Computed values

Calculations on tetragonal C<sub>4</sub>N<sub>4</sub>PtZn (P4<sub>2</sub>/mcm, #132) with r²SCAN + spin-orbit coupling yield a valence spin splitting of 0.00 meV, a valence spin splitting coefficient α of 0.00 eV Å, a conduction spin splitting of 0.00 meV and a conduction spin splitting coefficient α of 0.00 eV Å.
With r²SCAN + spin-orbit coupling, we obtain for monoclinic BrInTe (P2<sub>1</sub>/c, #14) a valence spin splitting of 0.00 meV, a valence spin splitting coefficient α of 0.00 eV Å, a conduction spin splitting of 0.00 meV and a conduction spin splitting coefficient α of 0.00 eV Å.
Calculations on trigonal AgO<sub>6</sub>SbW (P-31c, #163) with r²SCAN + spin-orbit coupling yield a valence spin splitting of 0.00 meV, a valence spin splitting coefficient α of 0.00 eV Å, a conduction spin splitting of 0.00 meV and a conduction spin splitting coefficient α of 0.00 eV Å.
With r²SCAN + spin-orbit coupling, we obtain for orthorhombic BaN<sub>6</sub>Ti<sub>4</sub> (Cmcm, #63) a valence spin splitting of 0.00 meV, a valence spin splitting coefficient α of 0.00 eV Å, a conduction spin splitting of 0.00 meV and a conduction spin splitting coefficient α of 0.00 eV Å.